- low-density a-InGaZnO₄ (ρ = 4.75 g/cm³), In atom (with a share of the trapped electrons; neighbours O at 2.09, 2.13, 2.22 and 2.23 Å; nearest metal In at 2.72 Å; 3.64 Å from the defect) at interstitial H (charge -1; as a hydroxyl; nearest metals Ga at 2.4 Å, Zn at 2.6 Å, In at 2.8 Å, Zn at 3.3 Å and Zn at 3.4 Å): r2SCAN (remark: not checked against measurements; a learned potential made the glass; metals trap two of the electrons, and in HSE06 such forms are almost never as stable as charge +1; includes a lasting rearrangement of the glass; without the cell's charged background, about 0.2 eV higher per unit of positive charge; with the core hole its sign may differ) initial-state In 1s core-level shift (CLS) from the mean In binding energy in the defect-free film -0.26 eV, initial-state contribution to the In 1s binding energy shift, referenced to the same atom with no defect present 0.56 eV
- amorphous In-Ga-Zn oxide (In:Ga:Zn = 4:1:1), In atom (bonded to 5 O; 2.72 Å from the defect) at an O vacancy holding two H (charge +2; as one H on metal and a hydroxyl; the missing O was bonded to 3 In and 1 Zn; nearest metals Zn at 1.9 Å, In at 2.1 Å, In at 2.2 Å, In at 2.4 Å and In at 3.6 Å): r2SCAN (remark: not checked against measurements; a learned potential made the glass; without the cell's charged background, about 0.2 eV higher per unit of positive charge; with the core hole its sign may differ) initial-state In 1s core-level shift (CLS) from the mean In binding energy in the defect-free film 0.07 eV, initial-state contribution to the In 1s binding energy shift, referenced to the same atom with no defect present 0.19 eV
- amorphous In-Ga-Zn oxide (In:Ga:Zn = 3:1:1), In atom (bonded to 5 O and 1 H; to 6 O without the defect; 1.83 Å from the defect) at an O vacancy holding one H (charge -1; as H on metal; the missing O was bonded to 3 In; nearest metals In at 1.8 Å, In at 2.0 Å, In at 2.5 Å, Zn at 2.6 Å and In at 3.6 Å): r2SCAN (remark: not checked against measurements; a learned potential made the glass; metals trap two of the electrons, and in HSE06 such forms are almost never as stable as charge +1; without the cell's charged background, about 0.2 eV higher per unit of positive charge; with the core hole its sign may differ) initial-state In 1s core-level shift (CLS) from the mean In binding energy in the defect-free film -0.01 eV, initial-state contribution to the In 1s binding energy shift, referenced to the same atom with no defect present -0.30 eV
- amorphous indium gallium zinc oxide with an atomic ratio of In:Ga:Zn = 10:1:1, In atom (bonded to 5 O; to 6 O without the defect; 2.84 Å from the defect) at an O vacancy holding one H (charge +1; as H on metal; the missing O was bonded to 3 In and 1 Zn; nearest metals In at 2.1 Å, In at 2.2 Å, Zn at 2.4 Å, In at 2.8 Å and In at 3.4 Å): r2SCAN (remark: not checked against measurements; a learned potential made the glass; without the cell's charged background, about 0.2 eV higher per unit of positive charge; with the core hole its sign may differ) initial-state In 1s core-level shift (CLS) from the mean In binding energy in the defect-free film 0.10 eV, initial-state contribution to the In 1s binding energy shift, referenced to the same atom with no defect present 0.27 eV
- amorphous indium gallium zinc oxide with an atomic ratio of In:Ga:Zn = 4:2:3, In atom (bonded to 5 O; 2.78 Å from the defect) at an O vacancy holding one H (charge -1; as H on metal; the missing O was bonded to 1 In, 1 Ga and 1 Zn; nearest metals Zn at 1.8 Å, In at 1.8 Å, In at 2.8 Å, In at 2.9 Å and Ga at 3.1 Å): r2SCAN (remark: not checked against measurements; a learned potential made the glass; metals trap two of the electrons, and in HSE06 such forms are almost never as stable as charge +1; without the cell's charged background, about 0.2 eV higher per unit of positive charge; with the core hole its sign may differ) initial-state In 1s core-level shift (CLS) from the mean In binding energy in the defect-free film 0.26 eV, initial-state contribution to the In 1s binding energy shift, referenced to the same atom with no defect present 0.30 eV
- amorphous In-Ga mixed oxide with a molar In-to-Ga ratio of 1:2, In atom (bonded to 5 O; 3.67 Å from the defect) at an O vacancy (charge 0; the missing O was bonded to 2 In and 2 Ga; nearest metals Ga at 1.8 Å, In at 1.8 Å, Ga at 2.2 Å, In at 2.8 Å and Ga at 3.5 Å): r2SCAN (remark: not checked against measurements; a learned potential made the glass; includes a lasting rearrangement of the glass; with the core hole its sign may differ) initial-state In 1s core-level shift (CLS) from the mean In binding energy in the defect-free film 0.20 eV, initial-state contribution to the In 1s binding energy shift, referenced to the same atom with no defect present 0.26 eV
- amorphous In-Ga oxide (In:Ga = 3:1), In atom (bonded to 4 O; to 5 O without the defect; 2.48 Å from the defect) at an O vacancy holding one H (charge +1; as H on metal; the missing O was bonded to 2 In and 1 Ga; nearest metals Ga at 1.8 Å, In at 2.6 Å, In at 2.6 Å, Ga at 2.9 Å and In at 3.6 Å): r2SCAN (remark: not checked against measurements; a learned potential made the glass; without the cell's charged background, about 0.2 eV higher per unit of positive charge; with the core hole its sign may differ) initial-state In 1s core-level shift (CLS) from the mean In binding energy in the defect-free film 0.25 eV, initial-state contribution to the In 1s binding energy shift, referenced to the same atom with no defect present 0.12 eV
- amorphous indium gallium zinc oxide with an atomic ratio of In:Ga:Zn = 2:1:1, In atom (bonded to 5 O; 3.12 Å from the defect) at interstitial H (charge -1; as H on metal; nearest metals Ga at 1.9 Å, In at 2.0 Å, Zn at 2.5 Å, In at 3.0 Å and In at 3.1 Å): r2SCAN (remark: not checked against measurements; a learned potential made the glass; usually not the lowest form at this charge; without the cell's charged background, about 0.2 eV higher per unit of positive charge; with the core hole its sign may differ) initial-state In 1s core-level shift (CLS) from the mean In binding energy in the defect-free film 0.20 eV, initial-state contribution to the In 1s binding energy shift, referenced to the same atom with no defect present -0.07 eV
- amorphous In₂O₃, In atom (bonded to 5 O and 1 H; to 6 O without the defect; 2.20 Å from the defect) at an O vacancy holding one H (charge +1; as H on metal; the missing O was bonded to 3 In; nearest metals In at 2.1 Å, In at 2.3 Å, In at 3.1 Å, In at 3.7 Å and In at 3.9 Å): r2SCAN (remark: not checked against measurements; a learned potential made the glass; includes a lasting rearrangement of the glass; without the cell's charged background, about 0.2 eV higher per unit of positive charge; with the core hole its sign may differ) initial-state In 1s core-level shift (CLS) from the mean In binding energy in the defect-free film 0.34 eV, initial-state contribution to the In 1s binding energy shift, referenced to the same atom with no defect present 0.30 eV
- amorphous In-Zn mixed oxide with a molar In-to-Zn ratio of 5:1, In atom (bonded to 5 O; to 6 O without the defect; 2.25 Å from the defect) at an O vacancy (charge +2; the missing O was bonded to 3 In; nearest metals In at 2.0 Å, In at 2.3 Å, In at 2.7 Å, In at 3.2 Å and In at 3.3 Å): r2SCAN (remark: not checked against measurements; a learned potential made the glass; without the cell's charged background, about 0.2 eV higher per unit of positive charge; with the core hole its sign may differ) initial-state In 1s core-level shift (CLS) from the mean In binding energy in the defect-free film 0.73 eV, initial-state contribution to the In 1s binding energy shift, referenced to the same atom with no defect present 0.34 eV
- amorphous In-Zn oxide (In:Zn = 1:5), In atom (bonded to 4 O; to 5 O without the defect; 2.13 Å from the defect) at an O vacancy (charge +2; the missing O was bonded to 3 In; nearest metals In at 2.1 Å, In at 2.3 Å, In at 2.9 Å, Zn at 2.9 Å and Zn at 3.1 Å): r2SCAN (remark: not checked against measurements; a learned potential made the glass; includes a lasting rearrangement of the glass; without the cell's charged background, about 0.2 eV higher per unit of positive charge; with the core hole its sign may differ) initial-state In 1s core-level shift (CLS) from the mean In binding energy in the defect-free film 0.04 eV, initial-state contribution to the In 1s binding energy shift, referenced to the same atom with no defect present -0.09 eV